Simulation summary

CCSD(T)//ωB97X-D3(BJ) run on gas-phase dissociative electron attachment e⁻ + W(O)Me → WO⁻ + CH3 (remark: not checked against measurements) finished: thermodynamic threshold energy at 0 K = 1.60 eV
harmonic transition-state theory on optB88-vdW//rev-vdW-DF2 run on decomposition of adsorbed SiCl3OCH(CH2N(CH3)2)(CH3) to adsorbed dmap and SiCl3 on silicon-terminated NiSi2(111), dmap: 1-dimethylamino-2-propoxide (remark: the same calculation in rev-vdW-DF2 missed its lab check on barriers; a lower path, on which other bonds change too, may exist; only an estimate, as no saddle converged) finished: base-10 logarithm of the forward reaction rate constant in s⁻¹ at 200 °C = -3.0, base-10 logarithm of the forward reaction rate constant in s⁻¹ at 300 °C = -0.3, base-10 logarithm of the forward reaction rate constant in s⁻¹ at 400 °C = 1.5, log10 of the backward rate constant in site⁻¹ s⁻¹ at 300 °C and unit coverages = -6.9, log10 γ at 300 °C, γ = reaction probability per gas-surface collision = -8.8